Simulation summary

extra hydrogen atom in an interstitial position near the (001) Si/SiO$_2$ boundary (atomistic model 3), 1.3 Å inside a-SiO$_2$ from interface 1, Si coordination number 1 (q = +1) and 1 (q = -1)
functional: HISS
remark: one site in one model; one charge is only metastable; its rebonding leaves an atom further out short of a bond; the H stays a proton, with its electrons on the stack's own atoms; the same calculation in HSE06 missed its lab check
(+1/0) charge transition level above the Si VBM: 1.71 eV
(0/-1) charge transition level above the Si VBM: 1.43 eV

O vacancy near the interface of HfO$_2$/SiO$_2$ on Si(001), 0.1 Å into amorphous SiO$_2$ from interface 3 (second SiO$_2$/HfO$_2$ interface), site bonded to 3 Hf
functional: r2SCAN
remark: one site in one model; the same calculation in HSE06 missed its lab check
(+1/0) charge transition level above the Si VBM: 0.15 eV

interstitial H near the interfaces of ZrO$_2$ over SiO$_2$ on Si(001), 4.9 Å into a-ZrO$_2$ from interface 2 (first SiO$_2$-ZrO$_2$ interface), bonded to 1 O for q = +1, to 3 Zr for q = -1
functional: TASK
remark: one site in one model; one charge is only metastable; the same calculation in HSE06 missed its lab check
(+1/-1) charge transition level above the Si VBM: -0.07 eV

W on Si's site near the interface of Si4O5N2 on Si(001), 1.4 Å into the amorphous Si4O5N2 from interface 2, at a site bonded to 1 N + 3 O
functional: r2SCAN
remark: one site in one model; one charge is only metastable; includes a wider rearrangement of the stack; the same calculation in HSE06 missed its lab check
(+2/+1) charge transition level above the Si VBM: -0.68 eV

interstitial O in the HfO$_2$/Si(001) interface region, d = 0.9 Å into Si, interface 2, lower Si (001)/HfO$_2$, q = 0: bonded to 2 Si, q = -2: bonded to 2 Si
functional: r2SCAN
remark: one site in one model; one charge is only metastable; its rebonding leaves an atom further out short of a bond; the defect moves or rebonds away from this site; the same calculation in HSE06 missed its lab check
(-1/-2) charge transition level above the Si VBM: -0.56 eV

interstitial H near the interface of Al2O3 on Si(001), 0.8 Å into the amorphous Al2O3 from interface 2, the lower (001) face of Si against Al2O3, bonded to 1 O at charge +1, bonded to 1 Si at charge -1
functional: r2SCAN
remark: one site in one model; one charge is only metastable; its depth differs with its charge; the same calculation in HSE06 missed its lab check
(+1/-1) charge transition level above the Si VBM: -0.10 eV

interstitial O near the interface of Si2N2O on Si(001), 2.6 Å into the amorphous Si2N2O from interface 2, bonded to 3 Si at charge 0, bonded to 3 Si at charge -2
functional: r2SCAN
remark: one site in one model; one charge is only metastable; the same calculation in HSE06 missed its lab check
(0/-2) charge transition level above the Si VBM: 1.44 eV

V_N–2H complex near the Si$_3$N$_4$/Si(001) interface, 0.3 Å from interface 1 on the amorphous Si$_3$N$_4$ side
functional: HISS
remark: one site in one model; the same calculation in HSE06 missed its lab check
(+1/-1) charge transition level above the Si VBM: 1.32 eV